We ran LC-ωPBE-D3(BJ)/SMD//B3LYP-D4 on attack by H2O2, with retention of its O–O bond, that ruptures the Hf–O bond of a Hf(OH)2F-OHf(OH)3 cluster representing HfO2 in aqueous medium (3 additional explicit H₂O, etchant at 1 mol L⁻¹, path starting with binding of the new group at the metal center) (remark: this method missed its lab check; the metal has fewer neighbors than in many solids, so may react far more easily than its film; the metal may hold too few waters; ωB97M-V's barriers on metals are below measured ones; forms with a further bridge, which can be much lower, were left out) and found that its Gibbs energy barrier at 25 °C (largest rise from the reactants or any minimum reached first) is 56.8 kJ/mol and its log10 of the Eyring rate per bond in s⁻¹ (25 °C, 1 mol/L of etchant) is 2.8.
We ran transition-state theory on HSE06-D3(BJ)//r2SCAN+rVV10 on the reaction O-Si(nPr)(OMe)2* + H → O-Si(nPr)(OMe)* + MeOH (ligand's removal by a hydrogen atom; following O-H* + Si(nPr)(OMe)3 → O-Si(nPr)(OMe)2* + MeOH; the grafted Si is bonded to one O of the surface) on α-cristobalite SiO2(101) with 4.9 Q3 silanols (single Si-OH) per nm² (1.63 nm² surface cell) (remark: not checked against measurements) and found that its log10 of the rate of crossing the barrier in s⁻¹ (from the gas at 1 Torr, per free site, 100 °C) is -14.1, its log10 of the rate of crossing the barrier in s⁻¹ (from the gas at 1 Torr, per free site, 200 °C) is -10.0, its log10 of the rate of crossing the barrier in s⁻¹ (from the gas at 1 Torr, per free site, 300 °C) is -7.4 and its log10 of the rate of crossing the barrier in s⁻¹ (from the gas at 1 Torr, per free site, 400 °C) is -5.6.
We ran r2SCAN+rVV10 on Mg-substituted polar orthorhombic Hf0.5Zr0.5O2 with Mg on 6.25% of cation sites and 3.12% of the O sites vacant to compensate it ((111)-oriented film at 0% biaxial strain, single Hf15Zr15Mg2O62 special quasirandom structure) and found that its mean Bader charge of Mg is 1.77 e, its mean Bader charge of Hf is 2.72 e, its mean Bader charge of Zr is 2.69 e and its mean Bader charge of O is -1.37 e.
When the Σ39 (752)[-111] symmetric tilt grain boundary in bcc W is calculated with r2SCAN, the radius of the largest interstitial hole, to the nearest nucleus is 2.17 Å.
When the gas-phase reaction HF + Si(OCH3)(OSiH3)3 → CH3OH + SiF(OSiH3)3 (second reactant: a molecular model of a methoxy group; surface modeled: silica) is calculated with PW6B95-D3(BJ)//ωB97X-D3(BJ) (remark: not checked against measurements), the activation enthalpy at 298 K (from separated reactants, singlet path) is 45.2 kJ/mol.
We ran harmonic transition-state theory on RPBE//rev-vdW-DF2 on loss of one Cl atom from adsorbed SiCl3CH3 to the surface, forming SiCl2CH3* and Cl*, on Si-terminated MoSi2(112) in the tetragonal phase (remark: the reactant is unbound in this method, so this means little) and found that its log10 of the forward rate constant in s⁻¹ (200 °C) is 1.7, its log10 of the forward rate constant in s⁻¹ (300 °C) is 3.5 and its log10 of the forward rate constant in s⁻¹ (400 °C) is 4.8.
We ran PBE0-D3(BJ)//ωB97X-D3(BJ) on the gas-phase electron-impact dissociative ionization Al(CF3)2 + e⁻ → CF3⁺ + Al(CF3) + 2e⁻ (remark: not checked against measurements) and found that its thermochemical threshold energy at 0 K is 10.72 eV.
When Al3V(103) (I4/mmm, no. 139) (outer planes as cut: Al/Al/Al/V at depths of 0.0/0.6/1.1/1.7 Å, axes: 3.8 × 3.8 × 8.3 Å) is calculated with rev-vdW-DF2 (remark: not checked against measurements), the work function is 3.96 eV.
When the etch step (*Si)3Si• + BCl3(g) → (*Si)3SiCl + BCl2(g) (the dangling bond taking Cl from BCl3) on H-terminated Si(111) (one H per surface Si atom) (1.15 nm² surface cell) is calculated with r2SCAN+rVV10, the length of the new Si-Cl bond in the product is 2.09 Å.
We ran ωB97M-V//ωB97X-D3(BJ) on gaseous ZrFCl2 (name: dichlorofluorozirconium) and found that its vertical ionization energy is 8.13 eV.
When the initial uptake of HfCl4 after the inhibitor 1,2,4-triazole (100 Pa; a layer with a one-molecule gap in each cell wherever it stays) on bare W(110) vs. amorphous Si3N4, NH2 and NH densities 4.3 and 4.3 nm⁻² (at 10 Pa precursor) is calculated with transition-state theory on optB88-vdW//r2SCAN+rVV10 (no better than guessing on published processes) (remark: r2SCAN+rVV10 missed its lab check on sticking probabilities; first steps on ideal surfaces, not a film's selectivity; one patch of a glass that a learned potential made; the limits are for a further step that takes 1 s or no time; the slab has a lower form; this approach missed its lab check on selectivity; uptake on Si3N4 may be too high; uptake on W(110) may be too high), the lower limit of log10 of the uptake rate on W(110) over that on Si3N4 (350 °C) is 0.0 and the upper limit of log10 of the uptake rate on W(110) over that on Si3N4 (350 °C) is 6.7.
When a single Mo adatom on the Ru(0001) surface whose outermost layer is one-quarter Al is calculated with r2SCAN+rVV10 (remark: this method missed its lab check on metal adatoms; the slab's magnetism may be an artefact; the added element's arrangement is assumed), the adsorption energy from the free atom (negative if bound) is -4.998 eV.
We ran RPBE on rescaled rev-vdW-DF2 geometries on substitutional H at the Ni site 4.2 Å below the Al/Ni-terminated NiAl(110) surface (H sits at the side of the vacancy, whose formation is included) (remark: the same calculation in rev-vdW-DF2 missed its lab check on pure metals) and found that its substitution energy (H taken from gaseous ½ H2, Ni returned to ferromagnetic solid Ni) is 1.53 eV.
When Al on Ti's site in amorphous Ti35Al15N50 (mean over sites) is calculated with r2SCAN (remark: not checked against measurements; a learned potential made the glass; sites were chosen for an easy hop of the host's atom), the binding energy to a neighbouring Ti vacancy (positive if they attract) is 0.09 eV.
We ran r2SCAN+rVV10 on an ordinary Si-Si bond near the interface between SiO2 and Si(001) (model 3) (1.6 Å into the Si from interface 1, total charge 0, reaction: Si-Si + H2 → Si-H + H-Si) (remark: one path at one site in one model; not checked against measurements) and found that its reverse barrier is 1.58 eV.
We ran one-shot HSE06 on r2SCAN+rVV10 orbitals and geometries on a freestanding GeO2 thin film with (100) surfaces and 6 cation layers derived from the orthorhombic α-PbO2-type structure (Pbcn) (Miller indices referred to a 4.3 × 5.3 × 4.8 Å cell, clean surface) (remark: not checked against measurements; the k-mesh can miss a band edge) and found that its electron affinity (from the bulk band edge, mean of both faces) is 6.17 eV.